Computed values

Compound  System  Theory  Remark  q(EF = E_VBM), Si0.5Ge0.5 [e]  Equilibrium charge state with EF at the conduction band edge of Si0.5Ge0.5 [e]
Ge dangling bond (backed by two Si and one Ge) with added NH2 near the interface of SiO2 on relaxed Si0.5Ge0.5(001)  0.9 Å from interface 1 on the Si0.5Ge0.5 side  HISS  one site in one model; shallow levels aren't counted; a lower structure may be missing; the passivant also bonds to other atoms; its rebonding leaves an atom further out short of a bond  1  0.00